First-principles data

Calculations on substitutional P on the O site in baddeleyite-type HfO2 (charge -1, on the O site with 3 Hf at 2.04 to 2.14 Å, atom: Hf with 6 O at 2.05 to 2.35 Å and 1 P at 2.38 Å, 2.4 Å from the defect) with r2SCAN ΔSCF (remark: such values missed their lab check, which had only other elements; the frozen core may make Hf's shifts 10 to 20% too large) yield a Hf 4f core-level shift relative to the perfect crystal of -0.96 eV, a Hf 4f initial-state CLS vs. defect-free bulk of -0.59 eV and a final-state relaxation contribution to the Hf 4f BE shift from the perfect-lattice value of -0.37 eV.